Simulation summary

| Crystal | Space group | Case | Functional | Remark | Fermi velocity averaged over the Fermi surface [×10⁵ m/s] |
|---|---|---|---|---|---|
| Y3GaC | Pm-3m | r2SCAN structure | PBEsol | its Fermi surface is small, so slight doping could change this greatly | 1.76 |
| rhombohedral Nb6Zn7 | R-3m | r2SCAN structure | r2SCAN | - | 3.43 |
| orthorhombic ZrAu3 | Pmmn | r2SCAN structure, axes a < c < b | LAK | - | 5.40 |
| La7Rh3 | P63mc | r2SCAN structure | r²SCAN + spin-orbit coupling | - | 2.09 |
| B2 RhAl | - | r2SCAN structure | r²SCAN + spin-orbit coupling | - | 8.64 |
| tetragonal BaCu2Sb2 | P4/nmm | r2SCAN structure | LAK | - | 8.45 |
| YCu | Pm-3m | r2SCAN structure | LAK | - | 6.64 |
| monoclinic Ta2Te3 | C2/m | r2SCAN structure, axes b < c < a | PBEsol | without dispersion, so weakly bound layers or chains may lie too far apart | 2.69 |
| cubic Ca3Ir4Ge4 | I-43m | r2SCAN structure | r²SCAN + spin-orbit coupling | - | 2.56 |
| NiRhAs | P4/nmm | r2SCAN structure | LAK | - | 6.55 |
| Ti5Al2C3 MAX phase | - | r2SCAN structure | r2SCAN | - | 4.64 |
| orthorhombic YPdGa | Pnma | r2SCAN structure, axes b < a < c | LAK | - | 4.74 |
| orthorhombic La2Au | Pnma | r2SCAN structure, axes b < a < c | LAK | - | 3.47 |
| orthorhombic Nb4B3C2 | Cmcm | r2SCAN structure, axes c < a < b | r2SCAN | - | 5.81 |
| Lu5Au2Te2 | Cmce | r2SCAN structure, axes b < c < a | PBEsol | without dispersion, so weakly bound layers or chains may lie too far apart | 1.92 |
| tetragonal HfCuSiAs | P4/nmm | r2SCAN structure | LAK | - | 7.82 |
| tetragonal Nb5Pd4As4 | I4/m | r2SCAN structure | LAK | - | 3.15 |
| tetragonal CoGa3 | P4_2/mnm | r2SCAN structure | r²SCAN + spin-orbit coupling | - | 4.40 |
| hexagonal YNiIn | P-62m | r2SCAN structure | LAK | - | 4.25 |
| orthorhombic Y2Pt | Pnma | r2SCAN structure, axes b < a < c | r2SCAN | - | 2.70 |
| ZrIr3B4 | P63/m | r2SCAN structure | LAK | - | 3.55 |
| hexagonal Li2Pd | P6/mmm | r2SCAN structure | r2SCAN | the lattice has imaginary phonons at 295 K in one or more functionals | 9.56 |
| L21 ScPt2Sn | - | r2SCAN structure | r2SCAN | the lattice has imaginary phonons at 295 K in one or more functionals | 7.27 |
| C14 Laves phase ZrRu2 | - | r2SCAN structure | HSE06 | - | 3.23 |